formula; theory; remark; forward barrier E_a,fwd, referenced to the adsorbed reactant [eV]
*CH3C(CH)O → *CH3CCH + *O over Mo(110); RPBE//rev-vdW-DF2; -; 0.18
formation of cyclo[C(CHCH2)CCHCHCH]* and H* from cyclo[C(CHCH3)CCHCHCH]* on the Ru(10-15) facet; r²SCAN+rVV10//rev-vdW-DF2; the same calculation in rev-vdW-DF2 missed its lab check; 0.33